Calculations on an ordered monolayer of the aminosilane C16H21NSi (O-H* + R-SiMe2(NMe2) → O-SiMe2R* + HNMe2, R = biphenyl-4-yl) on α-quartz SiO2(0001) with 9.7 geminal silanols per nm² (2.44 molecules per nm², 2 per cell) with rev-vdW-DF2 (remark: this kind of calculation missed its lab check; such tilts were far too large; includes a rearrangement of the surface) yield an average angle between the molecular tails and the surface normal of 55 degrees.
With LDA on PBEsol geometries, we obtain for Al randomly substituted for Ti in Al$_{3}$Ti (I4/mmm, #139) (D0₂₂-type, defect concentration 48% on the titanium sublattice, 12.0 per 100 sites overall) (remark: a cell changed shape, which a film might not allow) a N(E$_{F}$) of 0.44 states/(eV atom).